Compound & Case & Method & Remark & Harmonic vibrational wavenumber ν̃ [cm-1] \\
\hline
trimethylsilylated α-cristobalite SiO$_{2}$(101) (2.4 OSiMe3/nm², 2.4 OH/nm²) & band of the symmetric C-H stretch of CH3 bonded to Si (the lower in wavenumber of 2 such; one mode per cell) at the reacting site after the step O-H* + HfCl4 → O-HfCl3* + HCl, cell area 1.6 nm² & DFT (PBEsol) & such values missed their lab check in r2SCAN+rVV10; one of several forms of this termination; the product may have lower forms & 2874 \\